DFT results

We ran HSE06 on SrAgTeBr (P4/nmm, No. 129) and found that its calculated density is 5.809 g cm⁻³, its mean nearest-neighbour (NN) spacing is 3.011 angstrom, its length of lattice vector a is 4.814 angstrom, its unit-cell parameter c is 9.941 angstrom and its average nearest-neighbor distance at the 8-coordinate Br site is 3.247 angstrom. We ran r2SCAN on ZnInGaSnN₄ (Amm2, No. 38) (Cm ordering, 50% unlike pairs) and found that its calculated density is 6.515 g cm⁻³, its mean nearest-neighbour (NN) spacing is 2.012 angstrom, its length of lattice vector a is 6.773 angstrom, its lattice constant b is 6.714 angstrom and its unit-cell parameter c is 9.521 angstrom. When Si2CO6 (C222) is calculated with r2SCAN, the calculated density is 2.626 g cm⁻³, the mean nearest-neighbour (NN) spacing is 1.477 angstrom, the length of lattice vector a is 4.884 angstrom, the lattice constant b is 8.105 angstrom, the unit-cell parameter c is 5.244 angstrom and the average nearest-neighbor distance at the 4-coordinate C site is 1.375 angstrom. When pyrochlore indium germanate (under uniaxial strain of -1.2% in the [110] direction) is calculated with HSE06, the calculated density is 7.061 g cm⁻³, the mean nearest-neighbour (NN) spacing is 1.935 angstrom, the shortest center-to-vertex distance in the Ge coordination polyhedron is 1.858 angstrom, the distance from germanium to the furthest atom in its first coordination sphere is 1.895 angstrom and the strain averaged over the two transverse directions is 0.412 %. When NbIr2 (Fd-3m) is calculated with r2SCAN, the calculated density is 16.58 g cm⁻³, the mean nearest-neighbour (NN) spacing is 2.714 angstrom, the length of lattice vector a is 7.259 angstrom and the average nearest-neighbor distance at the 6-coordinate Ir site is 2.566 angstrom. When BaPtBiO6 (P-31c) is calculated with r2SCAN, the calculated density is 7.129 g cm⁻³, the mean nearest-neighbour (NN) spacing is 2.074 angstrom, the length of lattice vector a is 5.462 angstrom and the unit-cell parameter c is 11.49 angstrom. When Sc3FeSe6 (R-3) is calculated with r2SCAN, the calculated density is 4.609 g cm⁻³, the mean nearest-neighbour (NN) spacing is 2.593 angstrom, the length of lattice vector a is 11.10 angstrom, the unit-cell parameter c is 13.46 angstrom and the average nearest-neighbor distance at the 4-coordinate Se site is 2.685 angstrom. When L12 TiCo₃ ((110)-plane biaxial strain: +3%) is calculated with PBEsol, the calculated density is 7.977 g cm⁻³, the mean nearest-neighbour (NN) spacing is 2.466 angstrom, the shortest center-to-vertex distance in the Ti coordination polyhedron is 2.466 angstrom, the distance from titanium to the furthest atom in its first coordination sphere is 2.590 angstrom and the strain along the (110) plane normal is -1.938 %. We ran r2SCAN on HfTi₂SiO₈ (Pmmn, No. 59) and found that its calculated density is 5.815 g cm⁻³, its mean nearest-neighbour (NN) spacing is 1.870 angstrom, its length of lattice vector a is 6.409 angstrom, its lattice constant b is 6.463 angstrom, its unit-cell parameter c is 5.933 angstrom and its average nearest-neighbor distance at the 6-coordinate Ti site is 1.972 angstrom. When Ca₄TiRuO₈ (Cmmm, No. 65) is calculated with r2SCAN, the calculated density is 4.122 g cm⁻³, the mean nearest-neighbour (NN) spacing is 2.025 angstrom, the length of lattice vector a is 5.455 angstrom, the lattice constant b is 11.82 angstrom, the unit-cell parameter c is 5.461 angstrom and the average nearest-neighbor distance at the 9-coordinate Ca site is 2.611 angstrom. We ran HSE06+D3 on LuHBrI (P3m1, No. 156) and found that its calculated density is 6.635 g cm⁻³, its mean nearest-neighbour (NN) spacing is 2.586 angstrom, its length of lattice vector a is 3.832 angstrom and its unit-cell parameter c is 30.13 angstrom. When white tin (tin) is calculated with r2SCAN, the calculated density is 7.146 g cm⁻³, the mean nearest-neighbour (NN) spacing is 3.038 angstrom, the length of lattice vector a is 5.859 angstrom, the unit-cell parameter c is 3.214 angstrom and the closest interatomic contact involving tin is 3.038 angstrom. In the lab, Sn (I41/amd) shows a density of 7.31 g/cm³ (white tin (tetragonal)) and a = 5.831, c = 3.182 Å (β). When In₂Si₇ (P-31m, No. 162) is calculated with r2SCAN, the calculated density is 4.374 g cm⁻³, the mean nearest-neighbour (NN) spacing is 2.669 angstrom, the length of lattice vector a is 5.075 angstrom, the unit-cell parameter c is 7.255 angstrom and the average nearest-neighbor distance at the 12-coordinate Si site is 2.915 angstrom. When Ta₂Co₈NiGa (P3m1, No. 156) is calculated with PBEsol, the calculated density is 11.46 g cm⁻³, the mean nearest-neighbour (NN) spacing is 2.390 angstrom, the length of lattice vector a is 4.644 angstrom, the unit-cell parameter c is 7.464 angstrom and the average nearest-neighbor distance at the 16-coordinate Ta site is 2.763 angstrom. When IrCu (I4₁/amd, No. 141) is calculated with r2SCAN, the calculated density is 16.36 g cm⁻³, the mean nearest-neighbour (NN) spacing is 2.634 angstrom, the length of lattice vector a is 3.743 angstrom, the unit-cell parameter c is 7.412 angstrom and the average nearest-neighbor distance at the 12-coordinate Cu site is 2.638 angstrom. When Rb₂GeBr₃Cl₂I (P1, No. 1) (Cm ordering, 40% unlike pairs) is calculated with PBEsol, the calculated density is 3.959 g cm⁻³ and the mean nearest-neighbour (NN) spacing is 2.715 angstrom.